Within MACE-MPA-0 (machine-learned potential), EuPdRuAs2 (space group P4/nmm) is found to have a formation energy of -0.7 eV atom⁻¹.